DFT results

compound, symmetry, method, density of states within about 0.4 eV of the Fermi energy [states/eV per atom], enthalpy of mixing ΔH_mix from the P31m end members Hf₃Zr₃FeSe₂ and Zr₃Ti₃FeSe₂ [meV/atom]
Hf₂Zr₃TiFeSe₂, Cm, PBEsol, 0.774, 22.52